{"compound": "diamond cubic silicon", "space_group": "Fd-3m", "system": "vanadium on a lattice site, charge 0, spin 1/2, about D2d symmetry, nucleus: Si with 3 Si at 2.35 Å and 1 V at 2.45 Å, 2.45 Å from the atom with the most spin, mean of 4 alike", "method": "DD-PBE0 on HSE06 geometries", "remark": "the ground state is unsure; sensitive to the k-mesh", "integrated spin magnetization in the atom's Voronoi volume [electrons]": -0.042}
{"compound": "Al(CH3)3 adsorbed on Al-terminated θ-CuAl2(001) precovered with 1.6 acac per nm²", "system": "1.83 nm² cell, acac: acetylacetonate", "method": "rev-vdW-DF2", "remark": "this method missed its lab check on clean surfaces; the surface itself rearranges", "energy of adsorption (negative = exothermic) [eV]": -1.05}
{"compound": "low-density a-InGaZnO4 model with ρ = 4.75 g·cm⁻³", "system": "In atom (neighbours O at 2.05, 2.07, 2.10, 2.21 and 2.23 Å; nearest metal Ga at 2.91 Å; 3.51 Å from the defect) at interstitial H (charge 0; as H on metal; nearest metals Zn at 1.6 Å, In at 2.1 Å, Zn at 3.2 Å, In at 3.5 Å and Ga at 3.6 Å)", "method": "LAK on r2SCAN geometries", "remark": "a learned potential made the glass; the structure isn't a minimum in HSE06; this form is never the stable one in HSE06", "s-channel spin population in the atom's projector augmented-wave sphere [electrons]": -0.002, "spin-up minus spin-down p occupancy of the atom's PAW sphere [electrons]": -0.003, "on-site d spin population (PAW sphere) [electrons]": 0.000}
{"compound": "Cu on the Ru site at the Σ3 (112)[1-10] symmetric tilt grain boundary of CsCl-type RuAl", "system": "GB solute coverage = 1.15 atoms nm⁻²", "method": "PBEsol + Landauer transport", "remark": "the same calculation in r2SCAN missed its lab check on pure metals' clean boundaries; may not be converged", "change in specific resistance relative to the clean grain boundary [fΩ m²]": 0.127, "area-specific resistance [fΩ m²]": 0.749, "average probability of electron reflection [%]": 50.6, "specific Landauer conductance (per unit area) [×10¹⁵ S/m²]": 0.6750}
{"compound": "H2O adsorbed on W(110), with half a layer of O in threefold hollows (2×1)", "system": "coverage 0.88 per nm², intact", "method": "r2SCAN+rVV10", "remark": "not checked against measurements", "adsorption energy, defined as E(adsorbate/surface) − E(surface) − E(free adsorbate) [eV]": -0.74}
{"compound": "gaseous PbMe2", "system": "name: dimethyllead", "method": "CCSD(T)//ωB97X-D3(BJ)", "remark": "not checked against measurements", "vertical ionization energy [eV]": 8.06, "adiabatic ionization energy [eV]": 7.77, "electron affinity (vertical) [eV]": 0.58, "adiabatic electron affinity Eea [eV]": 0.68, "VDE (anion) [eV]": 0.69}
{"compound": "monoclinic gallium oxide", "system": "Tc substitutional on Ga, Ga site type: 6 × O at mean 2.00 Å, spin polarization 3 μB at q = +1 and 2 μB at q = 0", "method": "r2SCAN + one-dimensional multiphonon theory with HSE06 coupling", "remark": "from an extrapolated curve; other routes probably dominate; such values missed their lab check badly, and real capture can be far faster", "σn(T = 300 K) for direct multiphonon capture of an electron at a defect of charge +1 [cm²]": 1.6e-17}
{"compound": "elementary step cyclo[C(CH2CH3)(O)CHCHCHCH]* → (EtCp)* + O* over Ru(10-15)", "method": "rev-vdW-DF2", "carbon-oxygen distance in the activated complex (bond being broken) [Å]": 1.82, "magnitude of the imaginary frequency at the transition state in the rigid-slab approximation [cm-1]": 313, "q_ads(TS), net Bader charge [e]": -0.91, "zero-point energy contribution to the forward activation barrier [eV]": -0.05}
{"compound": "hydroxylated monoclinic HfO2(-111), with 2.3 terminal OH and 2.3 bridging OH per nm²", "system": "surface Hf atom (bonded to 6 O, and to Br of the adsorbate; 1.8 Å below the adsorbate-free surface's top heavy atom; one of 3 alike) beside reacted HfBr4 (split into Br3Hf (on Hf and O) and Br (on Hf)), coverage 0.76 per nm²", "method": "r2SCAN+rVV10", "remark": "other products may be lower", "minimum Hf–O bond length [Å]": 2.03, "maximum Hf–O bond length [Å]": 2.39, "Hf–Br bond length to the adsorbate [Å]": 2.97}
{"compound": "elementary step *AlH2(Me-amd) → *AlH2 + *Me-amd on the Al/Rh termination of RhAl(110)", "system": "Me-amd: N,N'-dimethylacetamidinate", "method": "RPBE//rev-vdW-DF2", "remark": "this method puts whole depositions too far uphill", "reaction energy relative to isolated adsorbed species, without coadsorbate interactions [eV]": 1.53}
{"compound": "wurtzite AlN(0001) thin-film capacitor with its top and bottom Pt(110) electrodes shorted together", "system": "thickness = 8 cation planes, misfit strain applied to the fcc Pt electrodes, abrupt interfaces and a single domain assumed", "method": "RPBE on r2SCAN+rVV10 geometries", "remark": "not checked against measurements; an electrode reconstructed", "normal component of the electric field within the film (negative if directed against the polarisation) [MV/cm]": -0.8}
{"compound": "amorphous SiO2 with 4.1 OH per nm²", "system": "bis(ethylcyclopentadienyl)ruthenium adsorbed on a full inhibitor layer of CF3COOH (bound by CF3COOH + OH* → C2O2F3* + H2O; 3.4 per nm²), less one molecule per cell,, 1.45 nm² cell", "method": "r2SCAN+rVV10", "remark": "not checked against measurements; one patch of a glass that a learned potential made; the slab has a lower form", "E_ads of the molecule (negative = bound) [eV]": -0.85}
{"compound": "single gas-phase pair of neutral K and Sb atoms", "system": "lowest-energy state found, with respect to the isolated atoms", "method": "scalar-relativistic MP2", "remark": "not checked against measurements", "interaction energy at a separation of 1.2 Å [eV]": 80.04, "interaction energy at a separation of 1.3 Å [eV]": 55.08, "interaction energy at a separation of 1.4 Å [eV]": 37.88, "interaction energy at a separation of 1.5 Å [eV]": 26.14, "interaction energy at a separation of 1.6 Å [eV]": 18.18, "interaction energy at a separation of 1.8 Å [eV]": 9.073}
{"compound": "wurtzite GaN alloyed with Y at 8.33% of the cation sites", "system": "fully relaxed, single Ga44Y4N48 SQS", "method": "HSE", "remark": "not checked against measurements", "vL along c at constant D [km/s]": 7.58}
{"compound": "Σ13 (510)[001] symmetric tilt grain boundary in diamond-cubic Ge", "method": "r²SCAN", "remark": "not checked against measurements; may depend on the cell's size", "work of separation W_sep to relaxed, clean crystal surfaces [J/m^2]": 1.92}
{"compound": "polar Pca2₁ ZrO2 containing Ba on 3.12% of cation sites together with compensating O-site vacancies on 1.56% of O sites", "system": "fully relaxed, single Zr31BaO63 SQS", "method": "r²SCAN", "one third of the trace of the static dielectric tensor at fixed strain": 26.2, "static relative permittivity εr along the long axis a at constant strain": 22.5, "static dielectric constant along b at fixed strain": 27.5, "clamped static relative permittivity along the polar axis c": 28.6}
{"compound": "Mo2N(001) slab (β phase, Mo/N termination) with MoO(HCl)(NH2) adsorbed", "method": "rev-vdW-DF2", "remark": "this method missed its lab check; some starts fell apart, so it may be short-lived", "formation energy E_f with respect to solid molybdenum and gaseous HCl, NH3, H2O and H2 [eV]": -1.48}
{"compound": "NH2/NH-terminated amorphous Si3N4 (4.3 NH2/nm², 4.3 NH/nm²)", "system": "reaction [C5H7O2]* + RuO4 → [C5H7O2]O2RuO2* at a full inhibitor layer of acetylacetone (enol) (bound by Hacac + NH2* → C5H7O2* + NH3; 3.4 per nm²), less one molecule per cell,, surface cell area 1.16 nm²", "method": "rev-vdW-DF2//r2SCAN+rVV10", "remark": "not checked against measurements; an unconfirmed saddle; its edge-sharing tetrahedra may be unusually reactive; one patch of a glass that a learned potential made; the slab has a lower form", "transition-state energy referenced to the reactants at infinite separation [eV]": -0.18, "activation energy from the adsorbed state [eV]": 0.30}
{"compound": "hexagonal lanthanum oxide", "space_group": "P-3m1", "system": "interstitial Ag diffusion, path: the lowest for long-range travel within one plane, charge +1", "method": "HSE", "remark": "not checked against measurements", "lowest principal value of the migration dipole tensor, P_saddle − ⟨P_ground⟩ with the ground state averaged over its orientations (positive when it dilates the lattice) [eV]": 4.4, "middle principal value of the elastic dipole difference between the transition state and the orientational average of the ground state, positive for expansion [eV]": 4.5, "ΔP_max, largest principal elastic dipole of the transition state after subtracting the orientation-averaged ground-state dipole (positive for dilatation of the crystal) [eV]": 18.8}
{"compound": "a-In–Ga–Zn–O with cation ratio In:Ga:Zn = 2:1:1", "system": "In atom (bonded to 6 O; 3.87 Å from the defect) at an O vacancy holding two H (charge 0; as two H on metals; the missing O was bonded to 2 Ga and 1 Zn; nearest metals Ga at 1.9 Å, Zn at 1.9 Å, Ga at 2.2 Å, Ga at 2.8 Å and In at 3.6 Å)", "method": "LAK on r2SCAN geometries", "remark": "such values missed their lab check, which had only other elements; a learned potential made the glass; includes a lasting rearrangement of the glass; the sign means little, as η is near 1", "¹¹⁵In nuclear quadrupole coupling constant (C_Q) [MHz]": 138}
{"compound": "Sn4NiLu", "space_group": "Cmmm", "system": "r²SCAN geometry, a < c < b setting", "method": "HSE06 + Boltzmann transport with a constant mean free path", "remark": "not checked against measurements", "Δρ⊥/ρ0 (orbital, averaged over three axes, Bλ = 100 T·nm) [%]": 6.4, "Δρ⊥/ρ0 (orbital, averaged over three axes, Bλ = 1000 T·nm) [%]": 120, "orbital contribution to the longitudinal magnetoresistance at Bλ = 100 T nm, averaged over x, y and z [%]": 2.8, "orbital contribution to the longitudinal magnetoresistance at Bλ = 1000 T nm, averaged over x, y and z [%]": 30}
{"compound": "amorphous In-Zn mixed oxide with a molar In-to-Zn ratio of 5:1", "system": "O atom (bonded to 3 In; 2.45 Å from the defect) at an O vacancy (charge 0; the missing O was bonded to 4 In; nearest metals In at 1.8 Å, In at 2.0 Å, In at 2.8 Å, In at 2.8 Å and In at 3.7 Å)", "method": "HSE06 on r2SCAN geometries", "remark": "such values missed their lab check; a learned potential made the glass; the structure isn't a minimum in HSE06; it may ionize in a larger cell; includes a lasting rearrangement of the glass", "¹⁷O C_Q [MHz]": 4.33}
{"compound": "gas-phase dissociative ionization e⁻ + Ru(allyl)I(CO) → RuI(CO)⁺ + allyl + 2 e⁻", "method": "r2SCAN-D4//ωB97X-D3(BJ)", "remark": "not checked against measurements", "thermochemical threshold at 0 K [eV]": 11.36}
{"compound": "gas-phase reaction Ga(NMe2)3 → Ga(NMe2)2 + NMe2", "method": "r2SCAN-D4//PBE0-D3(BJ)", "remark": "not checked against measurements", "BDE at 298 K [kJ mol⁻¹]": 276.2}